| formula | case | functional | remark | closest-approach distance at 3000 eV [angstrom] |
|---|---|---|---|---|
| pair of neutral Al and Co atoms in vacuum | lowest-energy state found, zero impact parameter, as a function of c.m. collision energy | scalar-relativistic Hartree-Fock | not checked against measurements | 0.2929 |